PBEsol run on Co1 Cu3 Sn4 [P-3m1] (remark: without LO-TO splitting) finished: highest optical phonon frequency at Γ = 239 cm-1
PBEsol run on Ni1 P1 W1 [P-62m] finished: near-Fermi-level density of states (DOS, window half-width ≈ 0.2 eV) = 0.689 states/eV per atom